First-principles data

[WC] MnPdAl2 (P4/mmm): DOS near E_F (about ±0.4 eV) = 0.499 states/eV per atom, spin polarization near the Fermi level = -22.13 %, largest local spin magnetic moment μ_spin = 2.299 μ_B
[HSE06] Cu2CdSiS3Se (Cm), (010) surface, 3.9 Å film: calculated smallest valence-to-conduction band gap at the same k-point = 3.081 eV
[GGA-PBEsol] RhMoZr6 (I4/mmm) (remark: without LO-TO splitting): highest Γ-point phonon frequency = 205 cm-1
[HSE12] KAsF6 (C2/m), (001) face, 12.6 Å film: calculated band-gap energy = 9.04 eV
[SevenNet-0 (machine-learned potential)] Sc4Ru3Co (I4/mmm): lowest ω_opt(Γ) (< 0 if imaginary) = 82.01 cm-1
[HSE06] HfBa6O8 (Fm-3m): formation enthalpy = -2.88 eV per atom
[r2SCAN-L] ZrCuAl2 (P4/mmm): DOS near E_F (about ±0.4 eV) = 0.402 states/eV per atom
[r2SCAN+rVV10] Ba2ScPbO6 (Fm-3m), neutral C interstitial, 30-atom cell (remark: doubtful: the average over energy may be far from the value at the Fermi level itself, and can even change the other way): DOS near E_F (about ±0.4 eV) = 0.089 states/eV per atom
[r²SCAN] Pd7Rh2 (P-31m), (10-10) face, 8.2 Å film: surface energy per unit area = 1.99 J/m^2
[GGA-PBEsol] ZnRh2Ta (I4/mmm): formation enthalpy = -0.59 eV per atom
[GGA-PBEsol] Fe2YGeP (I4mm): bulk modulus K = 158 GPa
[GGA-PBEsol] Al3Au2Y (P6/mmm): DOS near E_F (about ±0.4 eV) = 0.285 states/eV per atom
[r²SCAN] Sc3GaN4 (C2/m), (010) surface, 4.7 Å film: EA = 2.94 eV
[r2SCAN+rVV10] In3Te4 (R-3m), zirconium at the indium position (Zr_In) (site 2 of 2), 1 in 12: DOS near E_F (about ±0.4 eV) = 0.267 states/eV per atom
[GGA-PBEsol] D03 Fe3Ga (Fm-3m), Cu substituting for Fe (next to 8 Fe), 1 in 24: DOS near E_F (about ±0.4 eV) = 0.933 states/eV per atom, spin polarization near the Fermi level = -30.03 %, net magnetic moment of the simulation cell (spin only) = 44.91 μ_B, largest local spin magnetic moment μ_spin = 2.430 μ_B
[PET-OMat-S+D3(BJ) (machine-learned potential)] BiSbSe3 (Pmn21), 2D form, 2 layers: energy of cleavage = 0.51 J/m^2
[GGA-PBEsol] MoHfN2 (Pnma), (010) face, 6.0 Å film: DOS near E_F (about ±0.2 eV) = 0.471 states/eV per atom
[r²SCAN] CuRhIrBa (R3m), neutral copper vacancy defect (Vac_Cu), 32-atom cell (remark: doubtful): net magnetic moment of the simulation cell (spin only) = 9.236 μ_B
[GGA-PBEsol] Co2In3 (P-3m1), Ni substituting for Co, 1 in 12: ΔE_sub = -0.60 eV
[GGA-PBEsol] La5PSe4 (I4/mmm), (100) face, 8.5 Å film: surface energy per unit area = 1.07 J/m^2
[GGA-PBEsol] GaInPAs (R3m), neutral arsenic vacancy defect (Vac_As) (site 2 of 4), 48-atom cell, from the pure elements (remark: doubtful): E_form = 1.88 eV
[optPBE-vdW] Mg8Ca (I4/mmm): DOS near E_F (about ±0.4 eV) = 0.495 states/eV per atom
[SevenNet-0 (machine-learned potential)] Ti3HfSr4O11 (Pm): formation enthalpy = -3.11 eV per atom
[sX-LDA] rinneite (FeNaK3Cl6), strontium at the potassium position (Sr_K), 1 in 12: net magnetic moment of the simulation cell (spin only) = 17 μ_B, largest local spin magnetic moment μ_spin = 3.839 μ_B
[r2SCAN+SOC] Sc4C2SSe (P-6m2), (11-20) face, 5.2 Å film: EA = 3.52 eV
[GGA-PBEsol] CoPtNi2 (I4/mmm): lowest ω_opt(Γ) (< 0 if imaginary) = 169.0 cm-1
[GGA-PBEsol] SnPb4Te5 (I4/mmm), (100) face, 9.1 Å film: calculated band-gap energy = 0.57 eV [expt.: Pb0.8Sn0.2Te (alloy, Fm-3m): band gap 0.21 eV (300 K, p-type, electrolyte contact, near-surface region, capacitance-voltage extrapolation)]
[r2SCAN+rVV10] InPd (Pm-3m), manganese at the palladium position (Mn_Pd), 1 in 16: ΔE_sub = 1.37 eV
[r2SCAN+SOC] D022 Pd3Nb (I4/mmm), rhenium at the palladium position (Re_Pd) (site 1 of 2), 1 in 27 (remark: doubtful: it includes the strain energy of another functional's geometry): ΔE_sub = 1.40 eV
[vdW-DF2] Mo5Ta3 (Cmmm): DOS near E_F (about ±0.4 eV) = 0.584 states/eV per atom
[HSEsol] W3ZrHf2C6 (C2/m), neutral zirconium-on-hafnium antisite (Zr_Hf), 24-atom cell: DOS near E_F (about ±0.4 eV) = 0.226 states/eV per atom
[r²SCAN] AlCu2Ba, (11-20)-oriented film, about 13 Å thick (on the ordered crystal's own axes), with Sr for the outermost Ba: vacuum work function = 3.61 eV